DFT results

formula; space group; case; theory; remark; result; lab value
structure with chemical formula Ga₂AsSb; -; -; golden rule with model ε(q) on k·p from HSE with spin-orbit coupling, exact exchange interpolated by composition; -; "log10 of the direct Auger recombination coefficient for electrons -31.12 cm⁶/s; base-10 logarithm of the direct hole Auger coefficient -28.12 cm⁶/s"; -
GaAs:Be ([Be] = 10^17 cm⁻³, growth temperature 1000 °C, anion share 0.6); -; -; HSE (33% exact exchange) defect energies in mass action; in holes, at the solubility limit; common logarithm of the doping limit per cubic centimetre 20.24; -
ScNbO₄; P2₁/c; (211̄) surface plane; r2SCAN meta-GGA; -; surface energy 1.3 J m-2; -
Pt2Be; I4/mcm; -; DFT (PBE); -; net magnetic moment μ 0.0 μB per atom; -
perovskite CsCaH3; Pm-3m; element: H, temperature: 600, vacancies: 2; PET-MAD corrected by r²SCAN, by classical dynamics; -; Arrhenius barrier E_act for H diffusion at a vacancy fraction of 2% on H sites, by MD with a DFT-corrected force field 0.58 eV; -
ZrTiTe6; Pm; -; r²SCAN+rVV10; -; volume 28 A^3/atom; -
CaTh₂Cu₃Si₃; P6̄m2; (0001) surface plane, same facet, different termination; r2SCAN meta-GGA; -; WF 2.0 eV; -
LaCu; Pnma; (101) surface plane; learned potential, on a structure that it relaxed and DFT didn't; -; "E_ads(H) from an ML potential on its own relaxed geometry without DFT relaxation -0.69 eV; E_ads(N) from an ML potential on its own relaxed geometry without DFT relaxation -2.21 eV; E_ads(O) from an ML potential on its own relaxed geometry without DFT relaxation -2.76 eV"; -
LuCuOSe; P4/nmm; (001) surface; learned potential, on a structure that it relaxed and DFT didn't; -; adsorption energy of CO predicted by a machine-learned interatomic potential on its own optimized structure, with no DFT optimization -0.50 eV; -
TlInCl₆; P312; -; HSE06 hybrid DFT; -; theoretical band gap E_g 3.6 eV; -
TbNiSi₃; Cmmm; (131) surface plane; PET-MAD, on structures that it relaxed and DFT didn't; on (131), nearest to Si; dissociative adsorption energy of CO with fragments on neighboring sites, relaxed and evaluated with a machine-learned potential -1.44 eV; -
AlN doped to 10^16.7 cm⁻³ with magnesium, grown at 1400 °C in 10^−2 bar of hydrogen with the anion chemical potential a fraction 0.9 of the way from the anion-poor to the anion-rich limit, and subsequently annealed at 800 °C; -; -; HSE (33% exact exchange); hydrogen from H2 or its compound with the anion, whichever gives it the lower chemical potential; acceptor level measured from the valence-band edge 0.908 eV; -
α-GeTe; -; -; r²SCAN+D4; -; net magnetic moment μ 0.0 μB per atom; -
Ac₂OsSiAs; P4/nmm; -; r2SCAN meta-GGA; -; net magnetic moment μ 0.0 μB per atom; -
NaInW₂O₈; P2/c; -; r2SCAN meta-GGA; -; "mass density 7.10 g/cm^3; decomposition energy (negative if stable) -31 meV/atom; cohesive energy E_c 5.78 eV/atom"; density 7.14 g/cm³ (X-ray density, X-ray diffraction)
Sr₂NiMnO₆; P3̄m1; -; r²SCAN+U; -; "maximum local magnetic moment 2.56 μB; spontaneous magnetization 0.00 T; FM stabilisation energy against the most favourable competing order -2 meV per magnetic atom"; -